We ran HSE06 on r²SCAN geometries on an O atom (bonded to 1 In, 1 Ga and 2 Zn; to 1 Ga and 2 Zn without the defect; 2.89 Å from the defect) at interstitial H (charge -1; as H on metal; nearest metals Zn at 1.7 Å, Ga at 1.8 Å, Zn at 2.7 Å, Ga at 2.9 Å and Zn at 3.0 Å) in amorphous InGaZnO4 (remark: such values missed their lab check; a learned potential made the glass; usually not the lowest form at this charge) and found that its C_Q(¹⁷O) is 2.15 MHz.
We ran HSE06 ΔSCF on r²SCAN+rVV10 geometries on an N atom (in a molecule with no bond to the surface; bonded to 2 C) of intact adsorbed imidazole on amorphous SiO2 with 4.1 Si-CH3 groups/nm² (adsorbate coverage of 0.69 per nm²) (remark: not checked against measurements; one small patch, and a learned potential made the glass) and found that its core-level N 1s binding-energy shift (relative to N bonded to 2 C in gaseous imidazole) is -1.31 eV.